Simulation summary

SrSn5 [Immm]
functional: r2SCAN
heat of formation: -0.2 eV atom⁻¹

PdRh4, (001) slab, film thickness ~14 Å, {110}-oriented with respect to the parent cubic axes, Ir in place of the outermost Rh
functional: PBEsol
average nearest-neighbor distance: 2.599 Å
separation of the outermost nuclei along the surface normal: 11.90 Å
substituent–host NN distance in the slab: 2.550 Å

YMn6Ge6 [P6/mmm], As substituting for Ge (site 2 of 3), 16.7% As
functional: HSE06
remark: doubtful: it relaxed to a cell whose proportions differ from the given one's by over 8%
near-Fermi-level density of states (DOS, window half-width ≈ 0.4 eV): 0.269 states/eV per atom
spin polarization near the Fermi level: 13.30 %
total magnetic moment per cell: 23.94 μB
largest atomic spin magnetic moment: 4.190 μB

O6Pd2Zr [P-31m, trigonal], (11-20) surface plane, 7.6 Å thick film
functional: HISS
ionization potential: 8.3 eV

Hg3S2Se4Zn3 [P3m1, trigonal], neutral Hg antisite on the Zn site (site 3 of 3), 48-atom cell, μ_i = μ_i(pure element)
functional: mBEEF
remark: doubtful: it includes the strain energy of another functional's geometry
formation energy E_f: 1.2 eV

CuHf5Rh4 [P4/mmm, tetragonal], (110) surface plane, 4.6 Å thick film
functional: r2SCAN
E_surf: 1.7 J/m2

BaIrO2 [Cmcm, orthorhombic]
functional: HISS
calculated band gap: 0.0 eV

GeSi7 [I-42m, tetragonal], Al substitutional on Si (site 2 of 3), 1-in-28 replacement
functional: r2SCAN
a: 5.467 Å
c-axis length: 11.01 Å
average nearest-neighbor distance at the 4-coordinate dopant site: 2.435 Å
relative change in volume per atom: 0.859 %